At the PBE level, a neutral O vacancy (3-fold site) in HfZr2TiO8 (I-4) (24-atom cell, from the pure elements) shows a formation energy of 5.78 eV.
At the MACE-MPA-0+D3(BJ) (machine-learned potential) level, V_Ti⁰ (site 1 of 2) in BST50 (BaSrTi2O6) (Cm, #8) (supercell size: 30 atoms, reference: pure elements) shows a formation energy of 14.15 eV.
At the LDA level, V_C⁰ in K2PdC2 (P-3m1, #164) (supercell size: 30 atoms, reference: pure elements) shows a formation energy of 3.61 eV.
At the PBEsol level, V_N⁰ (next to 3 Si) in Ge3Si3N8 (P-6, #174) (supercell size: 28 atoms, reference: pure elements) (remark: doubtful) shows a formation energy of 5.51 eV.
At the PBEsol level, V_Si⁰ (next to 1 Ge and 3 Si) in GeSi2 (P-3m1, #164) (24-atom supercell, Si-rich conditions) shows a formation energy of 2.19 eV.
At the PBEsol level, a neutral Rh vacancy in YRh2 (Fd-3m) (24-atom cell, Rh-rich) shows a formation energy of 2.48 eV.
According to optB88-vdW, a neutral Hf vacancy in HfO2 (Pca21) (24-atom cell, Hf-rich) (remark: doubtful: it includes the strain energy of another functional's geometry) has a formation energy of 16.49 eV.
At the PBEsol level, V_Ni⁰ in Co2NiSi6 (C2/m, #12) (supercell size: 36 atoms, reference: pure elements) shows a formation energy of 2.53 eV.
According to PET-OMAD-S (machine-learned potential), a neutral Si-on-Al antisite in LaAlSi (I41md) (30-atom cell, from the pure elements) has a formation energy of -0.25 eV.
At the LDA level, Cu_i⁰ in Ga2PAs (Pm, #6) (supercell size: 24 atoms, reference: pure elements) (remark: doubtful: it includes the strain energy of another functional's geometry) shows a formation energy of 1.77 eV.
According to r²SCAN, V_In⁰ (next to 4 As) in In2Ga4As5Sb (P3m1, #156) (supercell size: 36 atoms, reference: pure elements) (remark: doubtful) has a formation energy of 2.80 eV.
At the PBEsol level, B_i⁰ in C15b Laves phase CaMgNi4 (supercell size: 24 atoms, reference: pure elements) shows a formation energy of 0.93 eV.
According to PBE, a neutral H interstitial in BaPbNb2O6 (Fm-3m) (30-atom cell, from the pure elements) (remark: doubtful: it includes the strain energy of another functional's geometry) has a formation energy of 1.35 eV.
At the MACE-MPA-0 (machine-learned potential) level, Li_i⁰ in magnesia (MgO) (Fm-3m, #225) (54-atom supercell, O-rich conditions) shows a formation energy of 2.80 eV.
At the PET-OMat-S (machine-learned potential) level, Ge_Si⁰ in Ge5Si (Cm, #8) (+1.5% biaxial strain in the (11-20) plane (cubic {110}), 24-atom supercell, Ge-rich conditions) shows a formation energy of -0.01 eV.
According to PBEsol, V_Al⁰ in BaLaAl2Si2 (P6/mmm, #191) (supercell size: 36 atoms, reference: pure elements) has a formation energy of 1.64 eV.